Calculated properties

HfTiGe (P-62m) by PET-MAD-S 1.6 (machine-learned potential) -> cell volume per atom 17.7 A^3/atom
Ba5N4 (Cmce) by SevenNet-0+D3(BJ) (machine-learned potential) (remark: doubtful: it relaxed to a cell whose proportions differ from the given one's by over 8%) -> enthalpy of formation -0.41 eV atom⁻¹
Cu3AsSeS3 (Amm2) by vdW-DF2 (remark: doubtful: it includes the strain energy of another functional's geometry) -> enthalpy of formation -0.16 eV atom⁻¹
Ti5WRu4 (P4/mmm) by r²SCAN (remark: doubtful: it includes the strain energy of another functional's geometry) -> enthalpy of formation -0.66 eV atom⁻¹
CaMg5Se6 (C2/m), +0.8% biaxial strain in the (100) plane by r2SCAN-L -> cell volume per atom 21.4 A^3/atom
In3Al5P6As2 (R3m), lattice fixed to that of In3Ga5P6As2 by HSE06 -> calculated minimum direct band gap 1.771 eV
W2Mo2NbCrC6 (Cm), biaxial ε_∥ = -2.4%, (001) plane by r²SCAN -> DOS near E_F (about ±0.4 eV) 0.322 states/eV per atom, average in-plane stress (tensile positive) -19.81 GPa
CuHg2GaSe4 (Aem2) by r²SCAN -> calculated bandgap energy 0.00 eV